Compound	Symmetry	System	Functional	Remark	Result
orthorhombic BaMg2S3	Immm	(0 1 0) facet, 5.2 Å film	HSEsol	-	calculated E_gap 3.83 eV
Ni2GaGe2	Pmmn	(100) surface, 4.0 Å film	r2SCAN+rVV10	-	density of electronic states g(E) within roughly 0.2 eV on either side of the Fermi level 0.500 states/eV per atom
orthorhombic NaSrTa2O6	Cmmm	neutral O vacancy (site 3 of 3), 30-atom cell, from the pure elements	HSE06 hybrid DFT	doubtful: it includes the strain energy of another functional's geometry	formation enthalpy 6.67 eV
monoclinic YScC3N6	Cm	-	DFT (PBEsol)	-	static k value 13.5
monoclinic Rb4Mg2IClBr6	C2/m	-	DFT (PBEsol)	-	calculated E_gap 3.31 eV
SnS2 (tin(IV) sulfide)	-	two-dimensional crystal	r2SCAN meta-GGA	-	electron affinity χ 5.15 eV
KCuCl2	-	(11-20) film, about 10 Å thick (on the ordered crystal's own axes), with Na for the outermost K	vdW-DF2	-	calculated min. direct gap 2.924 eV
tetragonal VMo5Ge2	P-4m2	-	HSE06 hybrid DFT	-	density of electronic states g(E) within roughly 0.4 eV on either side of the Fermi level 0.428 states/eV per atom